Computed values

Within PBE, stannite Cu₂FeS₄Sn (+1.5% [110] uniaxial strain) is found to have an a-axis lattice constant of 5.526 angstrom, a cell parameter along the c axis of 10.64 angstrom, a D_calc of 4.394 g cm⁻³, a mean nearest-neighbor separation of 2.335 angstrom, a shortest bond length from S to its first coordination sphere of 2.303 angstrom and a longest S bond length in the first coordination shell of 2.514 angstrom. Experimentally, unstrained Cu2FeS4Sn (stannite, I-42m) has a = 5.46, c = 10.725 Å (300 K) and a density of 4.4 g/cm³.
Within PBE, the W-Ag compound WAg [Pm3̄m] (4 GPa) is found to have an a-axis lattice constant of 3.194 angstrom, a D_calc of 14.87 g cm⁻³, a mean nearest-neighbor separation of 2.766 angstrom, a shortest bond length from W to its first coordination sphere of 2.766 angstrom, a longest W bond length in the first coordination shell of 2.766 angstrom and a relative volume change of -1.871 %.